DFT results

According to r²SCAN, In replacing Al in AlCTi3 (R-3m) (on 1 of 7 sublattice sites) has an average DOS within approximately ±0.4 eV of the Fermi level of 0.652 states/eV per atom.
At the r²SCAN level, Zr replacing Al (6-fold site) in Al3Pt2 (P-3m1) (on 1 of 18 sublattice sites) shows an average DOS within approximately ±0.4 eV of the Fermi level of 0.216 states/eV per atom.
At the DFT-LDA level, a neutral vacant Au site (2-fold site) in AuHTe (P-1) (36-atom simulation cell) shows an average DOS within approximately ±0.4 eV of the Fermi level of 0.182 states/eV per atom.
At the vdW-DF3-opt2 level, a 2D form of HfSe3Te3Zr2 shows an average DOS within approximately ±0.4 eV of the Fermi level of 0.202 states/eV per atom.
According to HSE, Br replacing S in InSTi2 (R-3m) (with 25% bromine) has an average DOS within approximately ±0.4 eV of the Fermi level of 0.592 states/eV per atom.
According to r2SCAN+SOC, Pb replacing Bi in BiLaNi (P63/mmc) (on 1 of 12 sublattice sites) (remark: doubtful: the average over energy may be far from the value at the Fermi level itself, and can even change the other way) has an average DOS within approximately ±0.4 eV of the Fermi level of 0.535 states/eV per atom.
According to HISS, a neutral Al-on-Ir antisite in Al6CuIr (P4/mmm) (32-atom simulation cell) has an average DOS within approximately ±0.4 eV of the Fermi level of 0.286 states/eV per atom.
According to GGA-PBEsol, Pt replacing Pd (4-fold site) in Co3CuPd2Se8 (R3m) (on 1 of 4 sublattice sites) has an average DOS within approximately ±0.4 eV of the Fermi level of 0.472 states/eV per atom.
At the r²SCAN level, a neutral Cu-on-Sc antisite in CoCuInSc (F-43m) (32-atom simulation cell) shows an average DOS within approximately ±0.4 eV of the Fermi level of 0.392 states/eV per atom, a spin polarization near EF of -1.74 %, a net spin magnetization integrated over the cell of 13.35 μB and a maximum local spin moment of 1.794 μB.
At the r²SCAN level, BaCaPtAl (R3m) shows an average DOS within approximately ±0.4 eV of the Fermi level of 0.869 states/eV per atom.
According to DFT-LDA, Sb replacing Si (site 3 of 9) in Si3Sn (P3m1) (on 1 of 27 sublattice sites) has an average DOS within approximately ±0.4 eV of the Fermi level of 0.188 states/eV per atom.
At the GGA-PBEsol level, a neutral vacant Co site in Co2IrMo (P4/mmm) (32-atom simulation cell) shows an average DOS within approximately ±0.4 eV of the Fermi level of 1.012 states/eV per atom, a spin polarization near EF of 0.69 %, a net spin magnetization integrated over the cell of 2.993 μB and a maximum local spin moment of 0.415 μB.
At the r2SCAN+SOC level, Ag4InPd2Sb (Immm) shows an average DOS within approximately ±0.4 eV of the Fermi level of 0.358 states/eV per atom.
According to DFT-LDA, Na replacing Si in AlCo2Si2 (P-3m1) (with 8.33% sodium) has an average DOS within approximately ±0.4 eV of the Fermi level of 0.475 states/eV per atom.
According to HSE, Ni replacing Ta in A15 SnTa3 (on 1 of 24 sublattice sites) has an average DOS within approximately ±0.4 eV of the Fermi level of 0.633 states/eV per atom.
According to OFR2, Al replacing Nb (7-fold site) in Nb5Te4 (I4/m) (with 20% aluminum) has an average DOS within approximately ±0.4 eV of the Fermi level of 0.544 states/eV per atom.
According to GGA-PBEsol, Cr replacing Mn in Fe3Mn (P4/mmm) (with 25% chromium) (remark: doubtful) has an average DOS within approximately ±0.4 eV of the Fermi level of 0.995 states/eV per atom, a spin polarization near EF of 31.21 %, a net spin magnetization integrated over the cell of 27.35 μB and a maximum local spin moment of 2.351 μB.
According to DFT-LDA, Al2Ba3GeSi (C2/c) has an average DOS within approximately ±0.4 eV of the Fermi level of 0.495 states/eV per atom.
At the r²SCAN level, a neutral Rh-on-Ir antisite in IrRh9Ti2 (P4/mmm) (48-atom simulation cell) shows an average DOS within approximately ±0.4 eV of the Fermi level of 0.872 states/eV per atom.
According to r2SCAN+D3(BJ)-ATM, ScSe2Y (R-3m) has an average DOS within approximately ±0.4 eV of the Fermi level of 0.536 states/eV per atom.
At the DFT-LDA level, Cu replacing Ni (site 2 of 4) in Co5Ni4Rh (P1) (on 1 of 12 sublattice sites) shows an average DOS within approximately ±0.4 eV of the Fermi level of 1.324 states/eV per atom, a spin polarization near EF of -46.40 %, a net spin magnetization integrated over the cell of 33.39 μB and a maximum local spin moment of 1.663 μB.
According to OFR2, Ba3GaO5 (I4/mcm) has an average DOS within approximately ±0.4 eV of the Fermi level of 1.056 states/eV per atom.
According to r²SCAN, Mg substituting for Au in AuIn2 (Fm-3m) (1 in 8) has an average DOS within approximately ±0.4 eV of the Fermi level of 0.334 states/eV per atom.
According to HSE, Ga replacing Al in Al2C3N3Ti8 (P-3m1) (with 25% gallium) has an average DOS within approximately ±0.4 eV of the Fermi level of 0.249 states/eV per atom.